r2SCAN with HSE06 band edges run on scandium sulfide (Sc2S3) (Fddd), F-for-S substitution, site 16e at 0.37 0.12 0.12, in the growth that favours it most (remark: further charges may be stable) finished: defect formation energy of the +1 charge state for E_F at the valence band edge = -0.80 eV, defect formation energy of the 0 charge state for E_F at the valence band edge = 1.17 eV
r²SCAN run on 4H-SiC, Ge-for-Si substitution paired with H at an interstitial site finished: pairing energy (Ge_{Si}[0] + H_{i}[+1] → (Ge_{Si}-H_{i})[+1], > 0 is attractive) = 0.02 eV, pairing energy (Ge_{Si}[0] + H_{i}[-1] → (Ge_{Si}-H_{i})[-1], > 0 is attractive) = -0.03 eV
r²SCAN run on indium oxide (InO) (I4/mmm) finished: V/N = 18 Å³ per atom
r²SCAN run on AuCu3-type YSn3(110) surface (Pm-3m), outermost layer 2 Sn, subsurface YSn finished: work function = 4.2 eV
r2SCAN+rVV10 run on tetragonal BaSnF4(001) surface, outermost layer Sn, subsurface 2 F finished: Δz of surface Sn (positive away from the slab center) = 0.01 Å
r2SCAN with HSE06 band edges run on Cu2In2SeS3 (C2) finished: Fermi-level limit for hole doping measured upward from the top of the valence band = -0.15 eV, n-type Fermi-level limit below the conduction band edge = -0.23 eV
HSE06 run on bixbyite Sc2O3, interstitial Ge (Ge_{i}) diffusion, +4 charge state finished: energy barrier for three-dimensional migration = 1.80 eV
HSE06 run on BaLaAgSe2S(001) surface (Cmcm), outermost layer half a layer of BaAgS, subsurface Se, from the bulk band edges finished: IP = 5.1 eV
r2SCAN with HSE06 band edges run on KNa2O(OH) (I4mm), K vacancy (remark: further charges may be stable) finished: emission linewidth at 300 K for electron capture by the 0 charge state = 0.64 eV
r2SCAN with HSE06 band edges run on Ba3MgSb2O9 (P63/mmc), Li on Mg's site (remark: further charges may be stable) finished: (0/-1) level relative to the valence band maximum = 0.78 eV, (0/-1) level's depth below the conduction band minimum = 4.03 eV
HSE06 run on CaCo3(P2O7)2(100) surface (P21/c), outermost layer O (out of PO), subsurface half a layer of Ca, P (out of PO) and O, from the bulk band edges finished: electron affinity χ = 3.1 eV
HSE06 run on beta-Si3N4 (P63/m), Ge-for-Si substitution paired with a Si antisite on the N site (remark: some electrons of Ge_Si–Si_N(-3) may be the host's own; Ge_Si–Si_N can rearrange into a lower defect; shallow levels aren't counted) finished: most negative thermodynamically stable charge state = -3 e
r2SCAN+rVV10 run on AsS2 (P21), neutral As vacancy, site 2a at 0.41 0.29 0.47, As-rich finished: formation energy of the unrelaxed defect = 3.30 eV, total magnetic moment change ΔM = 1 Bohr magnetons
r²SCAN run on ZnxPt1−xO (x = 0.875) (P63mc), statistically disordered mixed crystal (remark: The cell didn't keep the structure that is given, since its atoms moved up to 1.1 Å from their sites, so its values are those of a distorted form) finished: heat of mixing = 42.2 meV per atom, interaction parameter Ω = 0.771 eV per shared site, net spin magnetization = 0.03 Bohr magnetons per atom, density = 6.74 g/cm^3, excess volume relative to Vegard's law = 0.8 %
HSE06 run on SiS1.5Se0.5 (Ibam), random alloy finished: energy gap to the conduction band edge at the zone-boundary point k = (0, 1, 0) = 3.44 eV
r²SCAN run on intermetallic ZrAuGa (P63/mmc) finished: shortest Au–Ga distance = 2.56 Å, shortest Zr–Au distance = 3.02 Å
r²SCAN run on chalcopyrite MgSiAs2(001) surface (I-42d), outermost layer half a layer of As, subsurface MgSi, from the bulk band edges finished: electron affinity χ = 4.0 eV
r²SCAN run on 6H-ZnS (P63mc), neutral Zn vacancy, site 2b at 1/3 2/3 0.83, Zn-rich finished: formation energy of the unrelaxed defect = 4.80 eV
r²SCAN run on molybdenum boride (MoB3) (R-3m), (0001) surface plane, outermost layer Mo, subsurface 3 B finished: work function = 3.9 eV
HSE06 run on BaBiO(BO3) (Pnma), (101) surface, ending in 2 O over O, from the bulk band edges finished: electron affinity χ = 1.6 eV
r2SCAN with HSE06 band edges run on K7BaY2B15O30 (R32), Zr-for-Y substitution, in the growth that favours it most (remark: further charges may be stable) finished: formation energy for E_F in the middle of the band gap = -0.63 eV
HSE06 run on CuTi2(PO4)3(01-12) surface (R-3c), outermost layer half a layer of Cu, subsurface O, from the bulk band edges finished: electron affinity χ = 5.0 eV
HSE06 run on alpha-Al2O3 (R-3c), Rh-for-Al substitution finished: (-1/-2) level relative to the valence band maximum = 6.22 eV, (-1/-2) level's depth below the conduction band minimum = 1.87 eV, (-2/-4) level relative to the valence band maximum = 7.76 eV, (-2/-4) level's depth below the conduction band minimum = 0.34 eV
HSE06 run on gallium telluride (Ga2Te5) (Cmc21), Te vacancy, site 4a at 0 0.14 0.57 (remark: further charges may be stable) finished: (+2/0) level relative to the valence band maximum = 0.10 eV, (+2/0) level's depth below the conduction band minimum = 1.14 eV, (0/-1) level relative to the valence band maximum = 1.07 eV, (0/-1) level's depth below the conduction band minimum = 0.17 eV, (-1/-2) level relative to the valence band maximum = 1.24 eV, (-1/-2) level's depth below the conduction band minimum = 0.00 eV
r2SCAN+rVV10 run on C30H28Co2N6O10 (P-1), (001) surface, ending in N over 2 H, from the bulk band edges finished: IP = 5.7 eV
r2SCAN with HSE06 band edges run on CuInSiS4 (I-4), Mg-for-In substitution (remark: further charges may be stable) finished: number of unpaired electrons in the 0 charge state = 1, number of unpaired electrons in the -1 charge state = 0.00
r²SCAN run on NdOs4P12 skutterudite(110) surface, outermost layer 2 P, subsurface Os2P2 and, on the other side, outermost layer P, subsurface 2 P finished: avg. surface energy γ_s = 1.68 J m-2, average isotropic surface stress (positive = tensile) = -0.4 N/m
r²SCAN run on WRu3 (P-6m2), dilute Si solute (remark: it replaces W; with a chemical potential of 0.0 eV for the replaced atom) finished: ΔH_sol (elemental solute reference) = -0.92 eV
r²SCAN run on nickel palladium silicide (Ni3PdSi4) (P21/m), dilute B-for-Si substitution finished: dissolution energy at saturation = 1.24 eV, volume difference relative to the pure host = -6.9 Å³ per solute atom
r2SCAN+rVV10 run on PbO (Aem2) finished: exfoliation energy per unit area = 22.7 meV/Å^2, exfoliation energy per atom = 70 meV per atom, monolayer ionization energy = 5.09 eV
r2SCAN+rVV10 with HSE06 band edges run on SrCa8As6 (R-3), interstitial As finished: number of unpaired electrons in the +1 charge state = 0.00, number of unpaired electrons in the 0 charge state = 1, number of unpaired electrons in the -1 charge state = 0.00, number of unpaired electrons in the -2 charge state = 1, number of unpaired electrons in the -3 charge state = 0.00
r2SCAN+rVV10 with HSE06 band edges run on barium magnesium arsenide (Ba2MgAs2) (Cmc21), As self-interstitial, in the growth that favours it most finished: formation energy for E_F in the middle of the band gap = 1.61 eV